Computed values

When Ni substituting for Cu in YCu4Al2 (I4/mmm) (1 in 16) is calculated with SevenNet-0 (machine-learned potential), the substitutional energy is -0.3 eV.
When the Ge_Al defect (site 2 of 7) in Al4W (Cm) (sublattice concentration 1/24) is calculated with DFT-r2SCAN, the substitutional energy is 0.5 eV.
When C substituting for O in Zr6NO (R32) (1 in 4) is calculated with MACE-MPA-0 (machine-learned potential) (remark: doubtful: a label or description may not fit the structure that was computed), the substitutional energy is 3.9 eV.
When the Al_Pt defect (site 1 of 5) in Zn3Pt12Nb (P4/mmm) (sublattice concentration 1/24) is calculated with DFT-PBEsol, the substitutional energy is -0.2 eV.
We ran DFT (LDA) on Pb substituting for In in MgSc2In (Cmcm) (1 in 12) (remark: doubtful: it includes the strain energy of another functional's geometry) and found that its substitutional energy is -0.1 eV.
When the S_Se defect (site 3 of 4) in silicon diselenide (P2_1/c) (sublattice concentration 1/32) is calculated with DFT (LDA) (remark: doubtful: it includes the strain energy of another functional's geometry), the substitutional energy is -0.6 eV.
When the Br_Te defect (site 3 of 5) in Sb4SeTe5 (Cm) (sublattice concentration 1/15) is calculated with PET-OMAD-S+D3(BJ) (machine-learned potential), the substitutional energy is -0.6 eV.
When the Sn_As defect in Pd2CaPAs (I4mm) (sublattice concentration 1/9) is calculated with MS1 (remark: doubtful: it includes the strain energy of another functional's geometry), the substitutional energy is 0.3 eV.
We ran DFT-PBEsol on Sn substituting for Ga in Ti5Ru4Ga (P4/mmm) (1 in 4) and found that its substitutional energy is 1.0 eV.
When the Ba_Zr defect in 1T-zirconium ditelluride (P-3m1) (sublattice concentration 1/9) is calculated with r2SCAN+SOC (remark: doubtful: it includes the strain energy of another functional's geometry), the substitutional energy is 1.1 eV.
When Ti substituting for Bi in Cu2BiInSe4 (I-42m) (1 in 4) is calculated with DFT-PBEsol (remark: doubtful), the substitutional energy is -1.6 eV.
We ran DFT-PBEsol on Zr substituting for Y (13-fold site) in MgY2 (P4/mmm) (1 in 16) and found that its substitutional energy is 0.5 eV.
We ran DFT-HSE06 on the Al_Nb defect in diniobium carbide (P-3m1) (sublattice concentration 1/18) and found that its substitutional energy is 1.4 eV.
When the Sc_Ta defect (4-fold site) in Ta3Si (P1) (sublattice concentration 1/24) is calculated with DFT-PBEsol (remark: doubtful: it relaxed to a cell whose proportions differ from the given one's by over 8%), the substitutional energy is 0.0 eV.
When the Sb_Sn defect in SnIrNp (P-62m) (sublattice concentration 1/9) is calculated with DFT (LDA) (remark: doubtful: it includes the strain energy of another functional's geometry), the substitutional energy is 0.0 eV.
When the Ge_Ga defect in Ga2ZnMgSr (I-4m2) (sublattice concentration 1/10) is calculated with DFT-PBEsol, the substitutional energy is -0.4 eV.